Relaxed structures from a DFT study of these cases:
- a C dangling bond (backed by three Si) with added O near the interface of SiO2 on the polar faces of 4H-SiC
- a C dangling bond (backed by three Si) near the interface of SiO2 on the polar faces of 4H-SiC

They can include metastable forms and reference structures, such as a clean host or a free molecule. Learned potentials proposed many of the starting structures, and made any amorphous part.

A periodic cell (C91H7O64Si120, net moment 1 μB), relaxed in HSE06:
282
Lattice="11.0972 0 0 -0.4268 11.089 0 -0.8096 0.6209 25.9901" pbc="T T T"
C 4.063 4.64 0.513
C 3.158 7.619 0.641
C 4.938 1.635 0.653
C 1.916 2.393 0.724
C 0.965 5.288 0.734
C 6.151 6.862 0.713
C 8.264 9.027 0.71
C 10.839 0.109 0.76
C 7.954 1.046 0.751
C 10.013 3.036 0.792
C 7.029 3.888 0.793
C 9.18 6.061 0.811
C 0.179 8.284 0.812
C 5.295 9.816 0.786
C 2.305 10.575 0.762
Si 2.748 5.846 1.185
Si 3.664 2.919 1.261
Si 5.736 5.131 1.302
Si 4.869 8.084 1.338
Si 1.889 8.821 1.349
Si 7.025 10.324 1.278
Si 1.425 0.645 1.403
Si 6.594 2.174 1.369
Si 0.572 3.583 1.419
Si 8.734 4.313 1.397
Si -0.231 6.58 1.449
Si 7.849 7.318 1.357
Si 9.973 9.494 1.378
Si 4.027 11.048 1.365
Si 9.626 1.357 1.506
C 2.748 5.838 3.134
C 3.625 2.897 3.182
C 5.726 5.11 3.204
C 7.873 7.317 3.239
C 4.873 8.071 3.222
C 1.902 8.805 3.236
C 7.029 10.31 3.196
C 4.031 11.035 3.245
C 1.466 0.667 3.274
C 9.601 1.383 3.34
C 6.591 2.15 3.251
C 0.621 3.602 3.28
C 8.736 4.352 3.269
C -0.226 6.569 3.299
C 9.996 9.52 3.261
Si 2.345 4.124 3.832
Si 4.447 6.34 3.829
Si 6.588 8.569 3.838
Si 6.168 0.426 3.867
Si 3.186 1.176 3.863
Si 0.205 1.888 3.934
Si 8.296 2.629 3.897
Si 5.312 3.387 3.858
Si 10.44 4.843 3.901
Si 7.436 5.592 3.859
Si 1.495 7.07 3.855
Si 9.577 7.803 3.892
Si 3.604 9.306 3.868
Si 0.615 10.021 3.887
Si 8.721 10.746 3.903
C 2.343 4.123 5.738
C 7.442 5.593 5.748
C 4.452 6.341 5.731
C 1.493 7.071 5.748
C 6.588 8.563 5.736
C 6.168 0.414 5.757
C 3.183 1.171 5.763
C 0.199 1.894 5.802
C 8.296 2.629 5.775
C 5.313 3.38 5.753
C 10.442 4.846 5.775
C 9.583 7.806 5.772
C 3.605 9.302 5.761
C 0.619 10.027 5.778
C 8.722 10.751 5.782
Si 1.481 0.665 6.407
Si 9.577 1.392 6.389
Si 6.585 2.135 6.381
Si 3.613 2.89 6.391
Si 0.64 3.626 6.385
Si 8.726 4.358 6.376
Si 5.729 5.11 6.364
Si 2.762 5.842 6.385
Si -0.216 6.577 6.372
Si 7.863 7.326 6.363
Si 4.883 8.065 6.372
Si 1.907 8.796 6.391
Si 10.008 9.529 6.401
Si 7.013 10.275 6.398
Si 4.035 11.024 6.393
C 5.726 5.112 8.244
C -0.212 6.581 8.246
C 7.861 7.332 8.236
C 1.479 0.669 8.293
C 9.576 1.389 8.258
C 6.581 2.125 8.261
C 3.613 2.885 8.287
C 0.645 3.627 8.259
C 8.731 4.356 8.251
C 2.759 5.841 8.28
C 4.886 8.064 8.265
C 1.907 8.796 8.279
C 10.011 9.534 8.283
C 7.014 10.279 8.287
C 4.034 11.02 8.287
Si 10.04 3.104 8.85
Si 6.991 3.857 8.836
Si 9.162 6.115 8.824
Si 7.874 0.917 8.917
Si 4.882 1.651 8.941
Si 1.91 2.4 8.926
Si 4.034 4.608 8.918
Si 1.053 5.346 8.912
Si 6.164 6.832 8.889
Si 3.189 7.565 8.916
Si 0.198 8.3 8.901
Si 8.296 9.045 8.903
Si 5.308 9.784 8.922
Si 2.332 10.522 8.916
Si -0.664 11.265 8.909
C 10.053 3.092 10.707
C 6.983 3.847 10.683
C 9.163 6.121 10.67
C 7.878 0.922 10.824
C 1.908 2.409 10.829
C 4.038 4.608 10.822
C 1.052 5.342 10.818
C 6.166 6.83 10.782
C 3.193 7.567 10.819
C 0.194 8.294 10.789
C 8.295 9.045 10.795
C 5.309 9.784 10.823
C 2.328 10.524 10.802
C -0.668 11.274 10.797
C 4.88 1.65 10.867
Si 8.732 4.354 11.089
Si 1.472 0.675 11.406
Si 6.606 2.164 11.45
Si 5.772 5.092 11.386
Si -0.258 6.56 11.395
Si 7.882 7.298 11.386
Si 1.897 8.799 11.417
Si 10.014 9.542 11.393
Si 7.02 10.279 11.438
Si 9.587 1.425 11.453
Si 3.601 2.901 11.5
Si 0.604 3.621 11.456
Si 2.765 5.843 11.452
Si 4.901 8.06 11.463
Si 4.022 10.998 11.479
C 8.74 4.337 12.812
C 1.476 0.677 13.261
C 5.819 5.08 13.263
C -0.285 6.53 13.293
C 7.901 7.267 13.278
C 1.878 8.795 13.29
C 10.017 9.556 13.26
C 7.02 10.279 13.324
C 9.583 1.452 13.426
C 6.621 2.177 13.379
C 0.564 3.625 13.406
C 2.785 5.858 13.354
C 4.92 8.055 13.401
C 4.02 10.979 13.4
C 3.582 2.921 13.459
Si 10.194 4.791 13.841
Si 7.639 5.434 13.787
Si 9.596 7.812 13.841
Si 8.356 2.88 13.871
Si 4.556 6.297 13.917
Si 1.421 7.07 13.891
Si 0.618 10.045 13.881
Si 8.729 10.774 13.924
Si 6.169 0.429 13.963
Si 3.161 1.146 13.959
Si 0.226 1.872 13.989
Si 5.349 3.414 13.957
Si 2.246 4.197 14.038
Si 6.665 8.525 13.956
Si 3.556 9.214 14.031
C 8.72 4.405 15.128
H 1.261 7.141 15.338
O 4.796 6.162 15.543
O 9.54 7.942 15.471
O 0.669 10.213 15.524
O 6.061 0.441 15.578
O 2.952 1.025 15.588
O 0.429 1.657 15.648
O 5.514 3.631 15.585
O 6.993 8.56 15.585
O 3.328 8.94 15.648
O 8.736 10.511 15.553
O 1.991 4.487 15.652
Si 8.488 9.002 16.12
Si 1.528 0.542 16.216
H 8.703 4.446 16.213
Si 5.185 4.915 16.513
Si 6.218 0.751 17.141
H 10.4 1.777 17.076
Si 2.4 5.139 17.087
O 2.445 6.753 17.08
Si 3.076 8.249 17.109
O 7.45 1.775 17.312
O 3.878 4.573 17.394
O 6.268 5.28 17.647
O 4.887 1.467 17.738
O 8.749 8.949 17.686
O 4.53 8.194 17.796
O 1.222 11.491 17.815
O 10.018 1.554 17.933
O 6.062 10.411 17.862
O 2.079 9.098 18.058
O 1.507 4.596 18.319
Si 8.606 2.157 18.374
O 8.706 3.779 18.501
Si 5.573 9.076 18.642
O 8.94 6.483 18.695
Si 8.386 7.99 18.929
Si 1.479 10.32 18.935
O 6.776 8.078 19.041
Si 4.55 2.222 19.136
Si 5.874 5.041 19.242
O 2.991 2.612 19.265
O 5.48 3.489 19.407
Si 8.691 5.076 19.472
Si 1.887 3.717 19.642
H 4.825 5.939 19.713
O 0.074 10.014 19.657
O 8.177 1.448 19.763
O 4.864 9.563 19.994
O 7.218 5.233 20.123
O 0.532 3.012 20.171
O 2.513 10.662 20.155
O 4.958 1.169 20.28
O 9.049 8.594 20.256
O 9.789 4.861 20.626
Si 4.059 10.773 20.672
Si 10.094 9.685 20.814
O 2.439 4.662 20.865
Si 8.682 1.164 21.265
Si -0.51 3.606 21.272
O 9.257 10.978 21.305
O 9.541 2.469 21.703
O 1.052 6.696 21.757
O -0.245 9.004 22.073
O 7.359 0.93 22.188
Si 1.657 5.245 22.168
O 4.52 10.696 22.224
O 0.413 4.223 22.466
Si 0.188 7.622 22.761
Si 5.64 11.536 23.059
O 9.963 6.778 23.217
O 2.544 5.507 23.494
O 5.271 1.594 23.837
O 8.838 4.449 24.127
O 1.132 7.895 24.053
O 4.117 3.696 24.234
O 2.697 1.518 24.336
O 9.634 1.96 24.269
O 5.071 5.984 24.332
O 3.921 8.171 24.291
O 6.66 8.242 24.299
O 6.184 10.657 24.29
O -0.004 11.263 24.332
O 2.352 10.087 24.355
O 8.73 10.322 24.362
Si 9.581 5.872 24.489
Si 3.668 5.165 24.609
Si 4.101 2.199 24.747
Si 5.306 7.506 24.836
Si 2.422 8.54 24.779
Si 7.313 9.661 24.843
Si 1.495 11.321 24.901
Si 9.621 11.612 24.879
Si 8.788 3.099 25.051
O -0.113 5.71 25.322
O 7.412 2.166 25.377
O 0.919 3.134 25.406
O 8.528 6.749 25.367
H 6.246 4.491 25.689
H -0.651 8.856 25.709
H 4.457 10.445 25.683

A periodic cell (C91H7O64Si120, charge -1), relaxed in HSE06:
282
Lattice="11.0972 0 0 -0.4268 11.089 0 -0.8096 0.6209 25.9901" pbc="T T T"
C 4.051 4.636 0.515
C 4.945 1.627 0.619
C 0.965 5.291 0.733
C 6.137 6.876 0.721
C 3.152 7.635 0.658
C 8.259 9.039 0.727
C 10.843 0.116 0.789
C 7.953 1.057 0.771
C 1.906 2.282 0.764
C 10.01 3.045 0.784
C 7.024 3.899 0.793
C 9.178 6.073 0.811
C 0.178 8.296 0.824
C 5.294 9.823 0.807
C 2.302 10.592 0.824
Si 3.631 2.877 1.221
Si 2.744 5.858 1.174
Si 0.622 3.539 1.345
Si 5.724 5.136 1.296
Si 7.021 10.334 1.29
Si 6.583 2.18 1.363
Si 8.737 4.318 1.387
Si -0.227 6.585 1.44
Si 7.841 7.326 1.352
Si 4.856 8.095 1.35
Si 1.891 8.847 1.353
Si 9.973 9.507 1.386
Si 4.016 11.052 1.367
Si 1.443 0.643 1.468
Si 9.636 1.363 1.507
C 2.746 5.837 3.134
C 3.615 2.888 3.167
C 0.626 3.589 3.25
C 5.72 5.11 3.203
C 7.868 7.315 3.241
C 4.869 8.073 3.236
C 7.027 10.313 3.211
C 1.451 0.64 3.341
C 9.598 1.386 3.348
C 6.583 2.153 3.252
C 8.733 4.352 3.265
C -0.225 6.565 3.297
C 1.896 8.802 3.254
C 9.992 9.514 3.277
C 4.033 11.039 3.259
Si 5.298 3.385 3.845
Si 2.338 4.116 3.812
Si 4.44 6.339 3.825
Si 6.585 8.57 3.839
Si 6.163 0.429 3.87
Si 3.175 1.17 3.868
Si 0.207 1.887 3.935
Si 8.292 2.629 3.889
Si 10.45 4.831 3.878
Si 7.433 5.59 3.851
Si 1.495 7.068 3.852
Si 9.575 7.797 3.889
Si 3.597 9.31 3.871
Si 0.609 10.007 3.911
Si 8.722 10.747 3.905
C 2.34 4.118 5.734
C 7.438 5.59 5.748
C 4.449 6.339 5.734
C 6.586 8.561 5.743
C 6.166 0.414 5.765
C 3.181 1.169 5.775
C 0.193 1.895 5.812
C 8.291 2.628 5.775
C 5.307 3.377 5.75
C 10.442 4.841 5.766
C 1.491 7.066 5.753
C 9.579 7.799 5.776
C 3.602 9.301 5.771
C 0.614 10.014 5.803
C 8.721 10.749 5.79
Si 1.477 0.662 6.405
Si 9.573 1.392 6.387
Si 6.581 2.135 6.376
Si 3.608 2.888 6.387
Si 0.638 3.624 6.38
Si 8.726 4.356 6.366
Si 5.725 5.107 6.357
Si 2.759 5.836 6.379
Si -0.219 6.571 6.365
Si 7.86 7.322 6.36
Si 4.88 8.063 6.369
Si 1.904 8.789 6.395
Si 10.004 9.522 6.405
Si 7.011 10.274 6.397
Si 4.033 11.023 6.394
C 8.73 4.354 8.249
C 5.724 5.109 8.244
C -0.214 6.577 8.246
C 7.859 7.329 8.239
C 1.476 0.666 8.299
C 9.573 1.387 8.262
C 6.578 2.123 8.262
C 3.611 2.883 8.289
C 0.644 3.626 8.261
C 2.758 5.837 8.281
C 4.884 8.06 8.268
C 1.906 8.791 8.287
C 10.006 9.53 8.291
C 7.011 10.276 8.291
C 4.032 11.018 8.293
Si 10.039 3.102 8.846
Si 6.99 3.855 8.832
Si 9.161 6.112 8.821
Si 7.871 0.915 8.915
Si 4.88 1.649 8.938
Si 1.908 2.398 8.923
Si 4.032 4.605 8.915
Si 1.051 5.343 8.908
Si 6.162 6.828 8.885
Si 3.188 7.561 8.915
Si 0.196 8.296 8.9
Si 8.292 9.042 8.903
Si 5.306 9.78 8.92
Si 2.329 10.519 8.915
Si -0.667 11.262 8.907
C 10.052 3.09 10.708
C 6.982 3.844 10.683
C 9.162 6.118 10.67
C 7.876 0.919 10.826
C 1.907 2.407 10.83
C 4.037 4.606 10.823
C 1.051 5.339 10.819
C 6.165 6.827 10.783
C 3.193 7.564 10.821
C 0.193 8.291 10.791
C 8.293 9.041 10.798
C 5.308 9.78 10.825
C 2.326 10.52 10.804
C -0.67 11.271 10.8
C 4.879 1.647 10.868
Si 8.732 4.351 11.087
Si 1.471 0.672 11.404
Si 6.604 2.161 11.447
Si 5.771 5.089 11.383
Si 2.764 5.84 11.45
Si -0.259 6.557 11.393
Si 7.881 7.295 11.383
Si 1.896 8.795 11.416
Si 10.012 9.538 11.392
Si 7.018 10.277 11.436
Si 9.586 1.422 11.45
Si 3.6 2.898 11.497
Si 0.603 3.618 11.453
Si 4.901 8.056 11.459
Si 4.021 10.995 11.476
C 8.739 4.334 12.81
C 1.476 0.673 13.26
C 5.818 5.077 13.262
C -0.285 6.527 13.295
C 7.901 7.264 13.278
C 1.878 8.792 13.291
C 10.016 9.553 13.261
C 7.019 10.276 13.324
C 9.583 1.449 13.427
C 6.621 2.174 13.38
C 0.563 3.623 13.406
C 2.785 5.855 13.354
C 4.92 8.051 13.399
C 4.02 10.976 13.398
C 3.582 2.919 13.46
Si 10.193 4.788 13.839
Si 7.638 5.432 13.785
Si 9.595 7.809 13.841
Si 8.356 2.877 13.87
Si 4.556 6.294 13.914
Si 1.422 7.067 13.89
Si 0.618 10.042 13.88
Si 8.729 10.77 13.924
Si 6.169 0.425 13.962
Si 3.161 1.143 13.956
Si 0.226 1.869 13.986
Si 5.349 3.412 13.955
Si 2.246 4.194 14.038
Si 6.664 8.522 13.953
Si 3.558 9.211 14.028
C 8.72 4.403 15.126
H 1.265 7.138 15.338
O 4.798 6.161 15.541
O 9.537 7.939 15.471
O 0.67 10.211 15.524
O 6.059 0.432 15.578
O 2.954 1.021 15.585
O 0.435 1.656 15.645
O 5.516 3.629 15.584
O 6.991 8.557 15.583
O 3.336 8.935 15.645
O 8.734 10.507 15.553
O 1.988 4.488 15.652
Si 8.485 8.998 16.12
Si 1.531 0.539 16.215
H 8.702 4.444 16.211
Si 5.186 4.914 16.51
H 10.405 1.794 17.047
Si 6.218 0.75 17.14
Si 2.401 5.138 17.088
O 2.453 6.753 17.079
Si 3.09 8.247 17.108
O 7.453 1.772 17.299
O 3.879 4.569 17.39
O 6.267 5.283 17.644
O 4.888 1.47 17.73
O 8.743 8.946 17.685
O 4.542 8.192 17.797
O 1.231 11.49 17.813
O 10.025 1.567 17.904
O 6.059 10.412 17.867
O 2.098 9.103 18.052
O 1.51 4.599 18.32
Si 8.612 2.155 18.36
O 8.699 3.778 18.489
O 8.931 6.479 18.684
Si 5.572 9.08 18.655
Si 8.387 7.987 18.932
Si 1.491 10.318 18.933
Si 4.549 2.219 19.132
O 6.778 8.084 19.052
Si 5.874 5.039 19.24
O 2.991 2.613 19.255
O 5.48 3.487 19.398
Si 8.689 5.072 19.466
Si 1.886 3.715 19.645
O 0.083 9.988 19.629
O 8.196 1.432 19.741
H 4.823 5.936 19.71
O 4.855 9.564 20.001
O 7.217 5.231 20.119
O 0.528 3.008 20.158
O 2.516 10.667 20.155
O 4.961 1.167 20.27
O 9.061 8.583 20.252
O 9.79 4.855 20.612
Si 4.058 10.779 20.689
Si -0.979 9.67 20.806
O 2.434 4.652 20.87
Si 8.703 1.142 21.245
Si -0.514 3.597 21.265
O 9.295 10.975 21.27
O 9.536 2.462 21.681
O 1.065 6.687 21.768
O 7.387 0.869 22.147
O -0.216 8.995 22.052
Si 1.649 5.23 22.179
O 4.526 10.713 22.234
O 0.4 4.21 22.459
Si 0.223 7.634 22.781
Si 5.665 11.553 23.053
O 9.991 6.793 23.226
O 2.514 5.45 23.517
O 5.392 1.708 23.755
O 1.183 7.933 24.041
O 2.869 1.49 24.133
O 8.823 4.468 24.128
O 9.587 1.977 24.259
O 4.217 3.753 24.271
O 5 6.092 24.304
O 3.916 8.343 24.322
O 6.651 8.281 24.318
O 6.17 10.692 24.31
O -0.03 11.248 24.275
O 8.716 10.364 24.384
Si 9.591 5.879 24.492
O 2.231 10.235 24.509
Si 3.666 5.19 24.626
Si 4.176 2.219 24.683
Si 5.264 7.594 24.843
Si 2.397 8.696 24.809
Si 7.311 9.7 24.861
Si 9.646 11.655 24.892
Si 1.397 11.636 24.969
Si 8.762 3.113 25.055
O -0.099 5.684 25.308
O 7.39 2.182 25.396
O 8.551 6.77 25.369
O 0.983 2.307 25.468
H 6.234 4.5 25.689
H -0.646 8.89 25.719
H 4.441 10.454 25.705

A periodic cell (C91H7O64Si120, charge +2, net moment 1 μB), relaxed in HSE06:
282
Lattice="11.0972 0 0 -0.4268 11.089 0 -0.8096 0.6209 25.9901" pbc="T T T"
C 4.054 4.641 0.509
C 4.931 1.631 0.648
C 3.159 7.618 0.636
C 7.954 1.045 0.745
C 1.864 2.413 0.675
C 0.963 5.301 0.721
C 6.148 6.865 0.709
C 8.261 9.03 0.708
C 10.838 0.114 0.765
C 10.002 3.042 0.802
C 7.023 3.889 0.79
C 9.176 6.067 0.81
C 0.175 8.289 0.81
C 5.294 9.817 0.783
C 2.316 10.569 0.752
Si 2.746 5.856 1.19
Si 3.732 2.936 1.272
Si 5.739 5.141 1.304
Si 4.868 8.086 1.337
Si 1.888 8.809 1.348
Si 7.023 10.323 1.278
Si 1.422 0.565 1.42
Si 6.6 2.178 1.371
Si 8.72 4.327 1.404
Si 7.843 7.324 1.357
Si 9.963 9.49 1.382
Si 4.032 11.041 1.369
Si 9.618 1.361 1.516
Si 0.514 3.646 1.454
Si -0.244 6.593 1.453
C 2.74 5.845 3.135
C 6.584 2.155 3.249
C 3.603 2.9 3.163
C 5.719 5.115 3.203
C 7.866 7.321 3.24
C 4.869 8.075 3.221
C 1.896 8.809 3.233
C 7.024 10.315 3.197
C 4.027 11.038 3.243
C 1.46 0.681 3.265
C 9.591 1.389 3.345
C 0.609 3.61 3.289
C 8.726 4.359 3.275
C -0.232 6.573 3.3
C 9.989 9.524 3.263
Si 2.334 4.138 3.838
Si 4.441 6.346 3.831
Si 6.583 8.574 3.841
Si 6.164 0.43 3.87
Si 3.184 1.175 3.863
Si 0.19 1.894 3.941
Si 8.288 2.636 3.905
Si 5.311 3.395 3.855
Si 10.423 4.857 3.916
Si 7.428 5.6 3.866
Si 1.487 7.077 3.86
Si 9.568 7.808 3.897
Si 3.599 9.308 3.869
Si 0.606 10.017 3.887
Si 8.713 10.751 3.91
C 5.302 3.384 5.747
C 2.332 4.126 5.741
C 4.446 6.345 5.732
C 6.584 8.568 5.739
C 6.162 0.423 5.758
C 3.176 1.176 5.755
C 0.193 1.9 5.805
C 8.289 2.637 5.782
C 10.433 4.852 5.786
C 7.434 5.598 5.755
C 1.483 7.077 5.751
C 9.577 7.811 5.775
C 3.599 9.309 5.759
C 0.614 10.034 5.772
C 8.717 10.761 5.788
Si 1.476 0.671 6.405
Si 9.57 1.402 6.401
Si 6.577 2.142 6.386
Si 3.604 2.893 6.388
Si 0.628 3.63 6.398
Si 8.717 4.365 6.387
Si 5.722 5.114 6.367
Si 2.753 5.849 6.383
Si -0.227 6.584 6.381
Si 7.859 7.331 6.368
Si 4.876 8.072 6.367
Si 1.901 8.802 6.39
Si 10.004 9.536 6.4
Si 7.006 10.282 6.396
Si 4.03 11.03 6.391
C 7.861 7.336 8.248
C 1.477 0.672 8.287
C 9.573 1.405 8.276
C 6.576 2.138 8.271
C 3.607 2.886 8.28
C 0.63 3.63 8.278
C 8.723 4.364 8.265
C 5.721 5.112 8.254
C 2.748 5.847 8.274
C -0.225 6.584 8.258
C 4.877 8.073 8.257
C 1.898 8.801 8.277
C 10.01 9.541 8.279
C 7.007 10.289 8.282
C 4.029 11.029 8.284
Si 9.155 6.109 8.846
Si 7.867 0.924 8.917
Si 4.879 1.658 8.944
Si 1.907 2.4 8.921
Si 10.02 3.124 8.884
Si 6.997 3.864 8.856
Si 4.016 4.61 8.901
Si 1.045 5.352 8.913
Si 6.152 6.843 8.87
Si 3.18 7.572 8.909
Si 0.192 8.303 8.904
Si 8.293 9.062 8.886
Si 5.301 9.792 8.915
Si 2.328 10.526 8.913
Si -0.664 11.27 8.904
C 6.991 3.861 10.726
C 9.15 6.114 10.714
C 7.876 0.931 10.82
C 1.911 2.404 10.817
C 10.024 3.121 10.774
C 4.008 4.608 10.802
C 1.044 5.346 10.816
C 6.152 6.846 10.763
C 3.185 7.572 10.81
C 0.188 8.29 10.796
C 8.295 9.074 10.777
C 5.304 9.793 10.815
C 2.328 10.525 10.797
C -0.662 11.275 10.787
C 4.884 1.659 10.876
Si 8.715 4.371 11.219
Si 5.722 5.104 11.316
Si 7.871 7.346 11.317
Si 1.476 0.673 11.402
Si 9.59 1.407 11.447
Si 0.623 3.618 11.446
Si 2.749 5.854 11.445
Si -0.255 6.557 11.417
Si 1.893 8.803 11.416
Si 10.018 9.546 11.389
Si 7.009 10.295 11.43
Si 6.612 2.161 11.469
Si 3.598 2.9 11.501
Si 4.884 8.077 11.45
Si 4.018 11.003 11.481
C 8.685 4.393 13.041
C 5.735 5.108 13.208
C 7.873 7.345 13.234
C 1.488 0.67 13.253
C 2.766 5.868 13.347
C -0.284 6.506 13.331
C 1.875 8.798 13.286
C 10.019 9.539 13.255
C 7.013 10.299 13.314
C 9.609 1.41 13.38
C 6.651 2.178 13.41
C 0.609 3.6 13.353
Si 7.448 5.612 13.442
C 4.901 8.074 13.385
C 4.02 10.986 13.398
C 3.603 2.927 13.468
Si 9.601 7.806 13.844
Si 8.424 2.773 13.95
Si 10.306 4.734 13.91
Si 4.504 6.336 13.909
Si 1.421 7.083 13.906
Si 6.623 8.577 13.948
Si 0.621 10.045 13.88
Si 8.734 10.754 13.914
Si 6.162 0.432 13.976
Si 3.165 1.146 13.964
Si 0.241 1.859 13.979
Si 5.371 3.416 13.959
Si 2.258 4.196 14.031
Si 3.543 9.229 14.036
C 9.352 3.812 15.29
H 1.27 7.164 15.352
O 4.799 6.178 15.516
O 9.488 7.912 15.463
O 0.668 10.208 15.519
O 8.732 10.498 15.54
O 6.06 0.43 15.584
O 2.953 1.021 15.586
O 0.435 1.648 15.631
O 5.622 3.699 15.56
O 1.951 4.501 15.63
O 6.969 8.567 15.563
O 3.328 8.935 15.645
Si 8.462 8.998 16.122
Si 1.53 0.536 16.218
H 9.273 3.941 16.363
Si 5.194 4.946 16.508
H 10.393 1.775 17.092
Si 2.393 5.133 17.073
O 2.458 6.746 17.069
Si 3.078 8.247 17.116
Si 6.217 0.739 17.153
O 7.451 1.762 17.315
O 3.872 4.539 17.326
O 4.883 1.459 17.732
O 6.25 5.329 17.652
O 8.729 8.937 17.681
O 4.532 8.191 17.797
O 1.219 11.489 17.813
O 10.014 1.549 17.949
O 6.066 10.397 17.865
O 2.076 9.097 18.054
O 1.514 4.591 18.31
Si 8.598 2.149 18.386
O 8.692 3.775 18.501
O 8.936 6.475 18.695
Si 5.571 9.069 18.655
Si 8.38 7.98 18.936
Si 1.478 10.319 18.936
Si 4.552 2.222 19.128
O 6.772 8.069 19.055
Si 5.867 5.052 19.249
O 2.993 2.612 19.259
O 5.481 3.495 19.373
Si 8.682 5.072 19.477
Si 1.887 3.714 19.638
H 4.804 5.933 19.725
O 0.073 10.012 19.654
O 8.168 1.451 19.777
O 4.861 9.564 20.001
O 7.21 5.235 20.129
O 0.531 3.013 20.17
O 2.513 10.669 20.151
O 4.964 1.175 20.276
O 9.054 8.589 20.255
O 9.779 4.849 20.632
Si 4.057 10.781 20.667
Si -1.003 9.684 20.81
O 2.439 4.663 20.861
Si 8.687 1.161 21.27
Si -0.511 3.6 21.273
O 9.257 10.974 21.308
O 9.551 2.459 21.723
O 1.052 6.7 21.753
O -0.244 9.012 22.076
O 7.371 0.927 22.205
Si 1.653 5.247 22.156
O 4.511 10.709 22.225
O 0.413 4.224 22.47
Si 0.187 7.627 22.752
Si 5.642 11.535 23.052
O 9.963 6.783 23.215
O 2.536 5.509 23.495
O 5.288 1.605 23.84
O 8.821 4.462 24.137
O 1.123 7.889 24.058
O 4.097 3.695 24.242
O 2.701 1.512 24.335
O 9.694 2.002 24.313
O 5.083 5.978 24.335
O 3.918 8.154 24.287
O 6.665 8.242 24.299
O 2.36 10.078 24.348
O 6.167 10.655 24.296
O -0.002 11.264 24.34
O 8.718 10.348 24.361
Si 9.574 5.882 24.481
Si 3.673 5.175 24.589
Si 4.109 2.194 24.732
Si 5.311 7.506 24.827
Si 2.42 8.529 24.767
Si 7.305 9.668 24.836
Si 1.504 11.307 24.883
Si 9.621 11.617 24.876
Si 8.779 3.115 25.054
O -0.118 5.691 25.324
O 7.427 2.157 25.374
O 0.952 3.11 25.424
O 8.539 6.766 25.372
H 6.244 4.499 25.686
H -0.658 8.857 25.706
H 4.458 10.446 25.68
